formula	case	method	remark	result
a-InGaZnO4 (low density, 5.24 g/cc)	Ga atom (neighbours O at 1.80, 1.86 and 1.88 Å; H at 1.64 Å; nearest metal Zn at 2.98 Å; 1.64 Å from the defect) at an O vacancy holding two H (charge 0; as two H on metals; the missing O was bonded to 2 Ga and 1 Zn; nearest metals Ga at 1.7 Å, Ga at 1.9 Å, Zn at 3.4 Å, In at 3.9 Å and Ga at 4.1 Å)	HSE06 ΔSCF on r2SCAN geometries	not checked against measurements; a learned potential made the glass	core-level Ga 2p binding-energy shift (relative to its element's mean in the defect-free film) 0.19 eV
In-Ga-Zn oxide (amorphous, 1:2:1 metal atomic ratio)	Ga atom (neighbours O at 1.84, 1.85 and 1.88 Å; H at 1.56 Å; nearest metal Ga at 3.09 Å; 1.56 Å from the defect) at an O vacancy holding one H (charge -1; as H on metal; the missing O was bonded to 1 In, 1 Ga and 1 Zn; nearest metals Ga at 1.7 Å, In at 2.1 Å, Zn at 2.5 Å, Ga at 2.9 Å and Ga at 3.1 Å)	HSE06 ΔSCF on r2SCAN geometries	not checked against measurements; a learned potential made the glass; it may ionize in a larger cell; metals trap two of the electrons, and in HSE06 such forms are almost never as stable as charge +1; without the cell's charged background, about 0.2 eV higher per unit of positive charge	core-level Ga 2p binding-energy shift (relative to its element's mean in the defect-free film) -0.35 eV
In-Ga-Zn oxide (amorphous, 2:2:1 metal atomic ratio)	Ga atom (with a share of the trapped electrons; neighbours O at 1.83, 1.93 and 2.08 Å; nearest metal In at 2.61 Å; 4.43 Å from the defect) at interstitial H (charge -1; as a hydroxyl; nearest metals Ga at 2.3 Å, In at 2.6 Å, In at 2.7 Å, Ga at 2.7 Å and In at 2.9 Å)	HSE06 ΔSCF on r2SCAN geometries	not checked against measurements; a learned potential made the glass; the structure isn't a minimum in HSE06; metals trap two of the electrons, and in HSE06 such forms are almost never as stable as charge +1; without the cell's charged background, about 0.2 eV higher per unit of positive charge	core-level Ga 2p binding-energy shift (relative to its element's mean in the defect-free film) -0.45 eV
amorphous Ga2O3	Ga atom (with a share of the trapped electrons; neighbours O at 1.85, 1.93, 2.04 and 2.12 Å; nearest metal Ga at 2.48 Å; 2.69 Å from the defect) at interstitial H (charge -1; as a hydroxyl; nearest metals Ga at 2.4 Å, Ga at 2.7 Å, Ga at 3.6 Å, Ga at 3.7 Å and Ga at 3.7 Å)	LAK ΔSCF on r2SCAN geometries	not checked against measurements; a learned potential made the glass; metals trap two of the electrons, and in HSE06 such forms are almost never as stable as charge +1; without the cell's charged background, about 0.2 eV higher per unit of positive charge	core-level Ga 2p binding-energy shift (relative to its element's mean in the defect-free film) -0.61 eV
fully strained GaP on Si(001)	Ga atom (bonded to 2 Si at 2.36 Å and 2 P at 2.41 Å; at the interface) in a stack	HSE06 ΔSCF	atoms' shifts narrowly missed their lab check; one small model of the interface	core-level Ga 2p binding-energy shift (relative to the mean line inside the GaP) -0.75 eV
amorphous In-Ga-O with In:Ga = 3:1	metal atom (of those within 4 Å) whose 1s level changes most at an O vacancy (charge +2)	LAK ΔSCF on r2SCAN geometries	not checked against measurements; a learned potential made the glass; without the cell's charged background, about 0.2 eV higher per unit of positive charge; some sites include a lasting rearrangement of the glass	core-level Ga 2p binding-energy shift (relative to its element's mean in the defect-free film, mean over 4 sites where that is Ga) 0.07 eV; core-level Ga 2p binding-energy shift (relative to its element's mean in the defect-free film, lowest of 4 sites where that is Ga) -0.64 eV; core-level Ga 2p binding-energy shift (relative to its element's mean in the defect-free film, highest of 4 sites where that is Ga) 0.39 eV; core-level In 3d binding-energy shift (relative to its element's mean in the defect-free film, mean over 12 sites where that is In) 0.27 eV; core-level In 3d binding-energy shift (relative to its element's mean in the defect-free film, lowest of 12 sites where that is In) -0.22 eV; core-level In 3d binding-energy shift (relative to its element's mean in the defect-free film, highest of 12 sites where that is In) 0.78 eV
In-Ga-Zn oxide (amorphous, 1:4:1 metal atomic ratio)	Ga atom (with a share of the trapped electrons; neighbours O at 1.87, 1.91 and 1.92 Å; nearest metal In at 2.67 Å; 1.65 Å from the defect) at an O vacancy (charge 0; the missing O was bonded to 1 In and 1 Ga; nearest metals Ga at 1.6 Å, In at 1.7 Å, Ga at 2.8 Å, Zn at 3.0 Å and Ga at 3.7 Å)	r2SCAN ΔSCF	not checked against measurements; a learned potential made the glass	core-level Ga 2p binding-energy shift (relative to its element's mean in the defect-free film) -0.36 eV
amorphous In-Ga-O with In:Ga = 1:5	Ga atom (neighbours O at 1.91, 1.93, 2.00 and 2.10 Å; H at 1.57 Å; nearest metal Ga at 3.09 Å; 1.57 Å from the defect) at an O vacancy holding one H (charge -1; as H on metal; the missing O was bonded to 1 In and 2 Ga; nearest metals Ga at 1.9 Å, In at 2.0 Å, Ga at 2.4 Å, Ga at 3.4 Å and Ga at 3.6 Å)	r2SCAN ΔSCF	not checked against measurements; a learned potential made the glass; metals trap two of the electrons, and in HSE06 such forms are almost never as stable as charge +1; without the cell's charged background, about 0.2 eV higher per unit of positive charge	core-level Ga 2p binding-energy shift (relative to its element's mean in the defect-free film) -0.14 eV
In-Ga-Zn oxide (amorphous, 1:3:2 metal atomic ratio)	nearest metal to an H on metal at an O vacancy holding one H (charge -1; with two electrons trapped on metals)	LAK ΔSCF on r2SCAN geometries	not checked against measurements; a learned potential made the glass; without the cell's charged background, about 0.2 eV higher per unit of positive charge; some sites may ionize in a larger cell; some sites include a lasting rearrangement of the glass; most sites are probably less stable than at charge +1	core-level Ga 2p binding-energy shift (relative to its element's mean in the defect-free film, mean over 10 sites where that is Ga) -0.16 eV; core-level Ga 2p binding-energy shift (relative to its element's mean in the defect-free film, lowest of 10 sites where that is Ga) -0.50 eV; core-level Ga 2p binding-energy shift (relative to its element's mean in the defect-free film, highest of 10 sites where that is Ga) 0.10 eV; core-level Ga 2p binding-energy shift (relative to its element's mean in the defect-free film, mean over the 7 sites where it's bonded to 3 O and 1 H) -0.22 eV; core-level Ga 2p binding-energy shift (relative to its element's mean in the defect-free film, mean over the 3 sites where it's bonded to 4 O and 1 H) -0.02 eV
polar-oriented GaN with SiO2 overlayers	Ga atom (bonded to 3 O at 1.81 to 1.90 Å and 1 N at 2.03 Å; 5.4 Å from the defect's centre; 1.2 Å into the amorphous SiO2 from the interface at the N face (000-1) of GaN) at interstitial H (charge +1; 2.4 Å into the amorphous SiO2 from the interface at the N face (000-1) of GaN) in a stack	r2SCAN ΔSCF on HSE06 geometries	atoms' shifts narrowly missed their lab check; one small model of the interface; includes this model's interface dipole	core-level Ga 2p binding-energy shift (relative to the mean line inside the GaN without the defect) 0.87 eV
amorphous Ga-Zn-O with Ga:Zn = 2:1	Ga atom (neighbours O at 1.81, 1.84 and 1.92 Å; H at 1.57 Å; nearest metal Zn at 2.94 Å; 1.57 Å from the defect) at an O vacancy holding one H (charge -1; as H on metal; the missing O was bonded to 2 Ga and 1 Zn; nearest metals Ga at 1.4 Å, Zn at 1.5 Å, Ga at 2.1 Å, Zn at 3.1 Å and Ga at 3.3 Å)	LAK ΔSCF on r2SCAN geometries	not checked against measurements; a learned potential made the glass; metals trap two of the electrons, and in HSE06 such forms are almost never as stable as charge +1; without the cell's charged background, about 0.2 eV higher per unit of positive charge	core-level Ga 2p binding-energy shift (relative to its element's mean in the defect-free film) -0.62 eV
In-Ga-Zn oxide (amorphous, 4:2:3 metal atomic ratio)	Ga atom (with a share of the trapped electrons; neighbours O at 1.89, 1.91 and 1.91 Å; nearest metal Zn at 2.71 Å; 1.69 Å from the defect) at an O vacancy (charge 0; the missing O was bonded to 1 In, 1 Ga and 2 Zn; nearest metals Ga at 1.7 Å, Zn at 1.9 Å, Zn at 2.0 Å, In at 2.9 Å and Ga at 3.2 Å)	HSE06 ΔSCF on r2SCAN geometries	not checked against measurements; a learned potential made the glass	core-level Ga 2p binding-energy shift (relative to its element's mean in the defect-free film) -0.15 eV